r2SCAN meta-GGA gives Na3(SeO4)F (No. 215) an enthalpy of formation of -1.78 eV per atom.

r2SCAN+rVV10 predicts that Cs2H(SH) (No. 87) has an enthalpy of formation of -0.69 eV per atom.

r2SCAN+rVV10 gives MgI3(SCN) (No. 31) an enthalpy of formation of -0.33 eV per atom.

r2SCAN meta-GGA predicts that CuTi2N3 (No. 166) has an enthalpy of formation of -1.25 eV per atom.

r2SCAN meta-GGA gives Y2S (No. 166) an enthalpy of formation of -1.47 eV per atom.

r2SCAN+D4 gives ScSbO3 (No. 148) an enthalpy of formation of -2.63 eV per atom.

r2SCAN+rVV10 predicts that K3AuCd2Sn2 (C2/m) has an enthalpy of formation of -0.28 eV per atom.

r2SCAN+rVV10 predicts that KGeH3 (No. 8) has an enthalpy of formation of -0.17 eV per atom.